Simulation summary

Crystal, Space group, Case, Theory, Remark, Result
beta-Ga2O3, C2/m, "Ca on Ga's site next to Ti on Ga's site, charge +1, spin 1/2, on the Ga site with 6 O at a mean 2.00 Å and the Ga site with 6 O at a mean 2.00 Å, about C1 symmetry, nucleus: O with 2 Ga at 1.91 to 2.07 Å and 1 Ca at 2.30 Å, with the most spin", PBEsol on HSE06 geometries, -, isotropic ¹⁷O hyperfine coupling a -24.4 MHz; axial ¹⁷O hyperfine coupling b (A∥ = a + 2b) -75.9 MHz; quadrupole coupling eQVzz/h of ¹⁷O -6.95 MHz; net spin on the atom (in its Voronoi cell) 0.519 electrons
ordered Hf0.5Zr0.5O2, No. 7, "W_Hf defect, polar orthorhombic phase, Hf and Zr in alternate (001) planes, charge 0, spin 1, about C1 symmetry, nucleus: O with 1 Hf at 2.05 Å, 1 W at 2.12 Å and 1 Zr at 2.13 Å, 2.12 Å from the atom with the most spin", PBEsol on HSE06 geometries, -, isotropic ¹⁷O hyperfine coupling a 0.88 MHz; axial ¹⁷O hyperfine coupling b (A∥ = a + 2b) 1.68 MHz; quadrupole coupling eQVzz/h of ¹⁷O 2.16 MHz; net spin on the atom (in its Voronoi cell) 0.063 electrons
θ-aluminium oxide, No. 12, "(Si_Al–Si_Al) defect complex, charge -1, spin 1/2, on the Al site with 4 O at a mean 1.77 Å and the Al site with 6 O at a mean 1.93 Å, about Cs symmetry, nucleus: O with 1 Si at 1.70 Å and 2 Al at 1.82 to 1.88 Å, 1.7 Å from the atom with the most spin, mean of 2 alike", r2SCAN on HSE06 geometries, this charge is never the stable one; in a test radical the isotropic part was over 25% off the all-electron value, isotropic ¹⁷O hyperfine coupling a -101 MHz; axial ¹⁷O hyperfine coupling b (A∥ = a + 2b) -12.1 MHz
o-hafnium dioxide, No. 29, "(Ti_Hf–O_i) defect complex, charge -1, spin 1/2, about C1 symmetry, nucleus: O with 1 O at 2.02 Å and 3 Hf at 2.06 to 2.35 Å, part of the defect and with the most spin", DD-PBE0 on HSE06 geometries, this charge is never the stable one; the electron may be partly the host's own, isotropic ¹⁷O hyperfine coupling a -58.5 MHz; axial ¹⁷O hyperfine coupling b (A∥ = a + 2b) -87.8 MHz; quadrupole coupling eQVzz/h of ¹⁷O -7.67 MHz; net spin on the atom (in its Voronoi cell) 0.533 electrons
hafnon (hafnium orthosilicate), -, "(N_O–Ti_Hf) defect complex, charge 0, spin 1/2, about Cs symmetry, nucleus: O with 1 Si at 1.62 Å and 2 Hf at 2.11 to 2.26 Å, 2.84 Å from the atom with the most spin, mean of 2 alike", r2SCAN on HSE06 geometries, in a test radical the isotropic part was over 25% off the all-electron value, isotropic ¹⁷O hyperfine coupling a -2.30 MHz; axial ¹⁷O hyperfine coupling b (A∥ = a + 2b) -2.85 MHz
monoclinic zirconium oxide, No. 14, "(Cl_O–H_i) defect complex, charge -1, spin 1/2, on the O site with 3 Zr at a mean 2.09 Å, about C1 symmetry, nucleus: O with 4 Zr at 2.12 to 2.27 Å, 2.12 Å from the atom with the most spin", PBEsol on HSE06 geometries, -, isotropic ¹⁷O hyperfine coupling a 2.08 MHz; axial ¹⁷O hyperfine coupling b (A∥ = a + 2b) -5.30 MHz; quadrupole coupling eQVzz/h of ¹⁷O -0.40 MHz; net spin on the atom (in its Voronoi cell) 0.057 electrons
zincite (ZnO), -, "Tc on Zn's site, charge +1, spin 2, about Cs symmetry, nucleus: O with 3 Zn at 1.99 to 2.01 Å and 1 Tc at 2.10 Å, 2.1 Å from the atom with the most spin", DD-PBE0 on HSE06 geometries, -, isotropic ¹⁷O hyperfine coupling a 0.33 MHz; axial ¹⁷O hyperfine coupling b (A∥ = a + 2b) 1.45 MHz; quadrupole coupling eQVzz/h of ¹⁷O -0.60 MHz; net spin on the atom (in its Voronoi cell) 0.049 electrons
rock-salt magnesia, -, "(Al_Mg–V_Mg) defect complex, charge 0, spin 1/2, about Cs symmetry, nucleus: O with 5 Mg at 2.00 to 2.07 Å, 3.05 Å from the atom with the most spin, mean of 2 alike", DD-PBE0 on HSE06 geometries, "HSE06, which gave the structure, may spread the hole too far; its structure isn't quite that of the measured centre", isotropic ¹⁷O hyperfine coupling a -3.62 MHz; axial ¹⁷O hyperfine coupling b (A∥ = a + 2b) -4.25 MHz; quadrupole coupling eQVzz/h of ¹⁷O 1.13 MHz; net spin on the atom (in its Voronoi cell) 0.023 electrons
rutile germanium oxide, -, "Fe_Ge defect, charge -1, spin 5/2, about D2h symmetry, nucleus: O with 2 Ge at 1.83 Å and 1 Fe at 1.99 Å, 1.99 Å from the atom with the most spin, mean of 2 alike", DD-PBE0 on HSE06 geometries, -, isotropic ¹⁷O hyperfine coupling a -16.1 MHz; axial ¹⁷O hyperfine coupling b (A∥ = a + 2b) -2.26 MHz; quadrupole coupling eQVzz/h of ¹⁷O 6.87 MHz; net spin on the atom (in its Voronoi cell) 0.082 electrons
rutile titania, -, "Rh_Ti defect, charge +1, spin 1, about Cs symmetry, nucleus: O with 1 Rh at 1.96 Å and 2 Ti at 1.96 to 2.00 Å, 1.96 Å from the atom with the most spin, mean of 4 alike", DD-PBE0 on HSE06 geometries, -, isotropic ¹⁷O hyperfine coupling a -3.62 MHz; axial ¹⁷O hyperfine coupling b (A∥ = a + 2b) -8.12 MHz; quadrupole coupling eQVzz/h of ¹⁷O -5.04 MHz; net spin on the atom (in its Voronoi cell) 0.089 electrons
low quartz (silicon dioxide), -, "(Hf_Si–S_O) defect complex, charge +1, spin 1/2, about C1 symmetry, nucleus: O with 1 Si at 1.61 Å and 1 Hf at 1.93 Å, 2.81 Å from the atom with the most spin", PBEsol on HSE06 geometries, -, isotropic ¹⁷O hyperfine coupling a -14.8 MHz; axial ¹⁷O hyperfine coupling b (A∥ = a + 2b) -7.76 MHz; quadrupole coupling eQVzz/h of ¹⁷O -2.49 MHz; net spin on the atom (in its Voronoi cell) 0.051 electrons
hexagonal lanthanum(III) oxide, No. 164, "Fe_La defect, charge +3, spin 2, about C1 symmetry, nucleus: O with 1 Fe at 1.71 Å and 3 La at 2.47 to 2.50 Å, 1.71 Å from the atom with the most spin", PBEsol on HSE06 geometries, "this charge is never the stable one; a lower, rearranged state exists; not a gapped ground state in this method", isotropic ¹⁷O hyperfine coupling a -3.08 MHz; axial ¹⁷O hyperfine coupling b (A∥ = a + 2b) 4.65 MHz; quadrupole coupling eQVzz/h of ¹⁷O -6.97 MHz; net spin on the atom (in its Voronoi cell) 0.117 electrons
cubic Y2O3, Ia-3, "interstitial O next to interstitial O, charge -1, spin 1/2, about C1 symmetry, nucleus: O with 1 O at 1.46 Å and 3 Y at 2.21 to 2.39 Å, part of the defect, 5.63 Å from the atom with the most spin", PBEsol on HSE06 geometries, this charge is never the stable one, isotropic ¹⁷O hyperfine coupling a -0.08 MHz; axial ¹⁷O hyperfine coupling b (A∥ = a + 2b) -0.58 MHz; quadrupole coupling eQVzz/h of ¹⁷O -17.3 MHz; net spin on the atom (in its Voronoi cell) 0.003 electrons